Calculations on Sn_In in bixbyite indium oxide in Ia-3 (charge +1, on the In site with 6 O at 2.18 Å, atom: O with 1 Sn at 2.09 Å and 3 In at 2.17 to 2.27 Å, 2.1 Å from the defect) with HSE06 ΔSCF on r2SCAN geometries (remark: such values missed their lab check) yield a core-level O 1s binding-energy shift (relative to the perfect crystal) of 0.70 eV.
Calculations on an ordered monolayer of the phosphonic acid C6H7O3P (R-PO(OH)2 → RPO3* + H2, R = phenyl) on bare W(110) surface (2-molecule cell, 4.72 molecules/nm²) with rev-vdW-DF2 (remark: this kind of calculation missed its lab check; such changes were mostly too negative) yield a change in work function on coating of -1.80 eV.
With PBEsol on HSE06 geometries, we obtain for O on N's site next to a vacancy of N in beta-Si3N4 in P63/m (charge +1, spin 1/2, on the N site with 3 Si at a mean 1.73 Å and the N site with 3 Si at a mean 1.74 Å, about Cs symmetry, nucleus: Si with 2 N at 1.76 Å, with the most spin) (remark: this charge is never the stable one) a net spin on the atom (in its Voronoi cell) of 0.226 electrons.
Calculations on CH3CH2C(O)CHCHCHCHCH/Mo(110) with rev-vdW-DF2 yield a shortest bond from adsorbate C to surface Mo of 2.17 Å, a shortest bond from adsorbate H to surface Mo of 2.02 Å, a shortest bond from adsorbate O to surface Mo of 2.13 Å, a longest C-C bond length within the adsorbate of 1.54 Å, a longest C-H bond length within the adsorbate of 1.16 Å and a C-O bond length within the adsorbate of 1.38 Å.
With LAK on r2SCAN geometries, we obtain for a Ga atom (neighbours O at 1.88, 1.91, 1.93 and 2.09 Å; H at 1.69 Å; nearest metal Ga at 2.84 Å; 1.69 Å from the defect) at an O vacancy holding one H (charge 0; as H on metal; the missing O was bonded to 3 Ga; nearest metals Ga at 1.6 Å, Ga at 1.8 Å, Ga at 2.0 Å, Ga at 3.2 Å and Ga at 3.4 Å) in a-Ga2O3 (remark: not checked against measurements; a learned potential made the glass; the isotropic part lacks core polarization; this form is never the stable one in HSE06) an isotropic ⁶⁹Ga hyperfine coupling of 996 MHz, a principal ⁶⁹Ga hyperfine value (smallest in size) of 960 MHz, a principal ⁶⁹Ga hyperfine value (middle in size) of 962 MHz and a principal ⁶⁹Ga hyperfine value (largest in size) of 1065 MHz.
With dielectric-dependent range-separated hybrid r2SCAN, we obtain for an adatom of Li on free-standing monolayer 2H-MoS2 a most stable charge with Fermi level in mid gap of 1 e, a highest stable charge of 1 e and a lowest stable charge of 0.00 e.
With r2SCAN+rVV10, we obtain for TaF5/NiAl(110), clean surface (molecular adsorption, coverage 1.08 nm⁻²) a net Bader charge on the adsorbate of -0.91 e and a work function change on adsorption of 0.61 eV.
With rev-vdW-DF2, we obtain for the reaction Al(acac)(CH3)2* → Al(CH3)2* + acac* on Rh(111) (acac: acetylacetonate) (remark: this method puts whole depositions too far uphill; a bond is so stretched that an adsorbate may be little more than its pieces) a reaction energy (each species adsorbed separately) of 0.85 eV.
Calculations on the reaction C2H5O* → C2H4 + OH* at a full inhibitor layer of ethanol (bound by EtOH + OH* → C2H5O* + H2O; 3.4 per nm²) on a-SiO2 with an OH site density of 4.1 sites/nm² (1.45 nm² supercell) with transition-state theory on rev-vdW-DF2//r2SCAN+rVV10 (remark: r2SCAN+rVV10 missed its lab check on layers' densities and losses; one patch of a glass that a learned potential made; the slab has a lower form; with estimated vibrations) yield a log10 of the rate constant of the forward reaction in s⁻¹ (250 °C) of -9.2.
With rev-vdW-DF2, we obtain for the elementary step *AlH(N(CH3)3) → *Al(N(CH3)3) + *H on the Al/Sc termination of Al3Sc(111) (remark: this method puts whole depositions too far uphill) a reaction energy (each species adsorbed separately) of -0.27 eV.
Calculations on a Zn atom (bonded to 5 O; 2.28 Å from the defect) at an O vacancy holding one H (charge -1; as H on metal; the missing O was bonded to 2 In, 1 Ga and 1 Zn; nearest metals In at 2.0 Å, In at 2.2 Å, Ga at 2.2 Å, Zn at 2.3 Å and Ga at 3.5 Å) in amorphous oxide with a metal composition of In:Ga:Zn = 1:3:2 with r2SCAN (remark: not checked against measurements; a learned potential made the glass; metals trap two of the electrons, and in HSE06 such forms are almost never as stable as charge +1; without the cell's charged background, about 0.2 eV higher per unit of positive charge; with the core hole its sign may differ) yield an initial-state Zn 1s binding-energy shift (relative to its element's mean in the defect-free film) of -0.11 eV and an initial-state Zn 1s binding-energy shift (relative to the same atom without the defect) of -0.05 eV.
With ωB97M-V//PBE0-D3(BJ), we obtain for the gas-phase reaction Ru(EtCp)2 → Ru(EtCp) + EtCp (remark: not checked against measurements; unsure, as CCSD(T) disagrees) a reaction enthalpy at 298 K of 577.3 kJ/mol.
Calculations on the reaction cyclo[CCCHCHCH]* → CHCHCHCC* on Al-terminated RuAl(100) precovered with 5.6 Cl per nm² (surface cell area 1.07 nm²) with optB88-vdW//rev-vdW-DF2 (remark: the same calculation in rev-vdW-DF2 missed its lab check on clean surfaces' barriers; the layer rearranges into a higher form than its reference, and a lower one may exist; the search may have missed a lower arrangement of the layer) yield an activation barrier from the adsorbed reactant of 1.66 eV.
Calculations on a Zn atom (bonded to 4 O; 3.62 Å from the defect) at interstitial H (charge -1; as a hydroxyl; nearest metals Zn at 2.5 Å, Ga at 2.6 Å, Ga at 2.6 Å, Zn at 2.7 Å and In at 3.0 Å) in amorphous InGaZnO4 with r2SCAN (remark: such values missed their lab check; a learned potential made the glass; it may ionize in a larger cell; metals trap two of the electrons, and in HSE06 such forms are almost never as stable as charge +1; includes a lasting rearrangement of the glass; the sign means little, as η is near 1) yield a quadrupole coupling C_Q of ⁶⁷Zn of 21.5 MHz and a field-gradient asymmetry η of 0.95.
Calculations on the gas-phase dissociative electron attachment e⁻ + B(allyl)Me2 → BMe2⁻ + allyl with PBE0-D3(BJ)//ωB97X-D3(BJ) (remark: not checked against measurements) yield a thermochemical threshold energy at 0 K of 3.67 eV.
With harmonic transition-state theory on r2SCAN+rVV10//rev-vdW-DF2, we obtain for the reaction Ir(CH2CHCCH2)(Cp)* → Ir(Cp)* + CH2CHCCH2* on Ir(211) (remark: the same calculation in rev-vdW-DF2 missed its lab check on barriers) a log10 of the forward rate constant in s⁻¹ (200 °C) of 9.3, a log10 of the forward rate constant in s⁻¹ (300 °C) of 10.1, a log10 of the forward rate constant in s⁻¹ (400 °C) of 10.7 and a log10 of the backward rate constant in s⁻¹ (300 °C, per site at unit coverages) of 6.3.
With r2SCAN + spin-orbit coupling + Boltzmann transport with a constant mean free path, we obtain for Rh3Ti in Pm-3m (r2SCAN-relaxed structure) (remark: the same calculation in r2SCAN missed its lab check) an apparent carrier density from the size of the mean Hall coefficient at 295 K of 4.46 ×10²² cm⁻³ and a Hall mobility at 295 K per nm of mean free path of 1.96 cm²/(V s).
With transition-state theory on r2SCAN+rVV10, we obtain for (dimethylamino)dimethyl(3,3,3-trifluoropropyl)silane adsorbed on clean Ru(0001) surface (1.01 nm² surface unit cell, gas-phase pressure of 10 Pa) a log10 of the equilibrium fractional coverage by the intact molecule, ignoring reactions (250 °C) of -0.4.
With r2SCAN, we obtain for O diffusing interstitially in titanium trialuminide (TiAl3) in I4/mmm (rate-limiting transition state for 3D diffusion, O adjacent to 2 Al) a Bader charge of O of -1.72 e and a Bader volume of O of 11.9 Å³.
With LAK + defect scattering theory, we obtain for off-center N on Rh's site in RhSi in Pnma (remark: not checked against measurements; only the initial slope, as a whole at.% may add far less; may depend on the cell's size) a residual resistivity in the dilute limit (averaged over directions) of 225 μΩ cm per at.%.
With r2SCAN+rVV10, we obtain for the reaction MoOCl4 → MoOCl2* + Cl* + Cl* (in which further bonds part too) on bare C54-TiSi2(001) (1.57 nm² cell) (remark: not checked against measurements; other bonds change too; the slab has a lower form) a reaction energy (from the separated reactants to the adsorbed products) of -6.88 eV.
With LDA, we obtain for a rutile cell of 8 TiO2 formula units in which tin replaces 1 of the titanium atoms (commensurately strained (101) thin film on SnO2, film space group P1) (remark: not checked against measurements; for one orientation of the dopants) a strain energy relative to the stress-free cell of 98.0 meV per formula unit, a mean in-plane stress (positive if tensile) of 10.8 GPa, a strain imposed on the film's plane through the basal lattice constant (positive if tensile) of 3.21 % and a strain imposed on the film's plane through lattice constant c (positive if tensile) of 8.10 %.
With HSE06, we obtain for V_Hf in ordered Hf0.5Zr0.5O2 in Pc (ordered alloy, ground-state structure in each charge state) (remark: not checked against measurements) a lowest principal value of the elastic dipole (positive if it expands the crystal) (charge -4, Fermi level at the valence band top) of 5.6 eV, a middle principal value of the elastic dipole (positive if it expands the crystal) (charge -4, Fermi level at the valence band top) of 19.9 eV and a highest principal value of the elastic dipole (positive if it expands the crystal) (charge -4, Fermi level at the valence band top) of 20.4 eV.
With r2SCAN + transition-state theory with a kT/h prefactor, we obtain for the Si dangling bond with one Ge, one O and one Si neighbour near the interface of HfO2/SiO2 on (001)-oriented Si0.75Ge0.25 strained to Si (0.6 Å into the Si0.75Ge0.25 from interface 1, the upper (001) face of Si0.75Ge0.25 against SiO2, total charge 0, reaction: Si-H + H′2 → Si-H′ + HH′) (remark: one path at one site in one model; more than one step, with one saddle converged; the same calculation in HSE06 missed its lab check) a log10 of the zero-point-corrected forward rate per second (at 125 °C) of -9.4, a log10 of the zero-point-corrected forward rate per second (at 400 °C) of -0.1, a log10 of the zero-point-corrected reverse rate per second (at 125 °C) of -14.0 and a log10 of the zero-point-corrected reverse rate per second (at 400 °C) of -2.8.